1. 3C-gallium phosphide, Zn_Ga-O_P, charge 0, atom: P with 1 Zn at 2.29 Å and 3 Ga at 2.34 to 2.36 Å, 2.3 Å from the defect: HSE06 ΔSCF on r²SCAN geometries (remark: such values missed their lab check, which had only other elements; one k-point can split like atoms by about 0.3 eV) P 2p core-level shift relative to the perfect crystal -0.26 eV